First-principles data

According to r²SCAN molecular dynamics, one impact of a neutral 15 eV Ar atom on clean Si(100)-p(2×2) asymmetric-dimer surface after addition of 10.2 Cl/nm² (incident along the normal, aimed at a point 0.1 Å from the middle of the widest gap between the top atoms, on a line that passes 0.29 Å from Cl 1.1 Å below the top and 0.60 Å from Si 3.0 Å below the top, slab at 0 K, depths below the host's highest atom, negative above it) (remark: one trajectory, not a mean) has a gain in potential energy (at 449.6 fs) of 6.63 eV and a gain in potential energy (at 491.6 fs) of 6.63 eV.

At the r²SCAN molecular dynamics level, one impact of a neutral 25 eV Cl atom on fluorinated monoclinic HfO2(-111), with 18.3 F per nm² (incident along the normal, aimed at a point 0.1 Å from the highest Hf atom, on a line that passes 0.54 Å from F 1.8 Å above the top and 0.10 Å from Hf at the top, slab at 0 K, depths below the host's highest atom, negative above it) (remark: one trajectory, not a mean) shows a gain in potential energy (at 0.8 fs) of -0.05 eV, a gain in potential energy (at 6.2 fs) of -0.07 eV, a gain in potential energy (at 11.6 fs) of 0.62 eV, a gain in potential energy (at 17.3 fs) of 5.81 eV, a gain in potential energy (at 21.1 fs) of 9.40 eV and a gain in potential energy (at 25.4 fs) of 6.01 eV.